| compound | symmetry | system | theory | remark | result | observed |
|---|---|---|---|---|---|---|
| Mg2ZnTe3 | Cmc21 | - | PET-OMat-S+D3(BJ) (machine-learned potential) | - | average lattice thermal conductivity at 300 K 6.005 W/m-K; direction-averaged lattice contribution to the thermal conductivity at 300 K with every element isotopically pure 6.186 W/m-K | - |
| In₂AlP₂As | I-4m2 | (001) in-plane biaxial strain of -1.6% | PET-OMAD-S+D3(BJ) (machine-learned potential) | - | cell volume per atom 23.5 Å^3/atom | - |
| FrCsAgScCl₆ | F-43m | - | r²SCAN | - | density 4.137 g/cc; average nearest-neighbor distance ⟨d_NN⟩ 2.768 Å; lattice parameter a 10.50 Å; ⟨d⟩ from the Sc site to its 6 NNs 2.500 Å | - |
| ordered Hf₀.₅Zr₀.₅O₂ | Pmmn | (2,2) superlattice | r²SCAN | - | ε_∞ (isotropic average) 4.901; zero-frequency electronic refractive index (directional average) 2.214 | - |
| ZnCd₃SSe₂Te | Cm | - | GLLB-SC | - | calculated band gap E_g 1.13 eV | - |
| cesium silver mercury selenide (CsAgHgSe₂) | I-4m2 | - | WC | - | calculated band gap E_g 0.15 eV | - |
| HgSe | P42/mnm | - | LDA | - | calculated band gap E_g 0.00 eV | HgSe (F-43m): band gap = 0.0 eV (zero-gap material) |
| manganese aluminum fluoride (MnAlF₅) | Immm | (100) in-plane biaxial strain of +1.6% | HSE06+BSE | - | lowest direct exciton binding energy 2.377 eV; refractive index at λ = 589 nm from the Bethe–Salpeter equation 1.402 | - |
| IrTeI | P3m1 | - | r²SCAN+D3(BJ) | - | cell volume per atom 27.8 Å^3/atom | - |
| TaPTe | C2/m | - | HSE | - | cell volume per atom 19.4 Å^3/atom | - |
| BeMg₄SSe₄ | R3m | - | HSE | - | Θ_D (elastic) 290.1 K | - |
| Sr4ZnCd | Cmmm | - | r²SCAN | - | density 3.742 g/cc; average nearest-neighbor distance ⟨d_NN⟩ 3.430 Å; lattice parameter a 5.690 Å; b-axis length 14.48 Å; c 5.691 Å; average distance between Sr and its 9 nearest neighbours 3.739 Å | - |
| intermetallic PdAuIn₄ | P4/mmm | - | GGA-PBEsol | without LO-TO splitting | top zone-centre optical mode 168 cm^-1 | - |
| intermetallic TiNbPd₄ | Cmmm | - | r²SCAN | - | density 10.06 g/cc; average nearest-neighbor distance ⟨d_NN⟩ 2.713 Å; average distance between Nb and its 10 nearest neighbours 2.747 Å; average distance between Ti and its 10 nearest neighbours 2.747 Å | - |
| lanthanum scandium oxide (La₅ScO₉) | Cm | - | GGA-PBEsol | - | maximum phonon frequency at Γ (simulation cell) 598.5 cm^-1 | - |
| intermetallic Hf₃Zn₂In | P4/mmm | - | PET-OMat-S (machine-learned potential) | - | bulk elastic modulus 102 GPa | - |
| Hf₃Se₂Te₄ | P-3m1 | - | rVV10 | - | bulk elastic modulus 31 GPa | - |
| TlSbF4 | C2 | -2% biaxial strain in the (001) plane | LDA | - | calculated direct gap E_g,dir 4.151 eV | - |
| SnPb₂GeSe₈ | P2/m | - | rVV10 | - | formation enthalpy -0.16 eV per atom | - |
| barium palladium germanide (BaPdGe₃) | I4mm | under uniaxial strain of -1% in the [110] direction | MS0 | - | average DOS within approximately ±0.2 eV of the Fermi level 0.372 states/eV per atom; E_strained − E_unstrained 0.225 meV atom⁻¹; applied uniaxial stress (σ > 0 for tension) -0.680 GPa | - |
| intermetallic Ti₆Mn₃Al₂Tl | Cmmm | - | HISS+SOC | - | average DOS within approximately ±0.4 eV of the Fermi level 0.302 states/eV per atom | - |
| ordered Sr₀.₅Ca₀.₅Se₃ | P-4 | same cell size and shape as SrCaS₆ | r²SCAN | - | average nearest-neighbor distance ⟨d_NN⟩ 2.539 Å; mean distance between the Se site and its first-shell neighbors 2.369 Å | - |
| In₂AlAs₂Sb | I-4m2 | at 3 GPa | HSE | - | calculated direct gap E_g,dir 1.034 eV | - |
| calcium aluminum bismuth oxide (Ca₂AlBiO₆) | I4/m | - | SevenNet-0 (machine-learned potential) | - | cell volume per atom 12.2 Å^3/atom | - |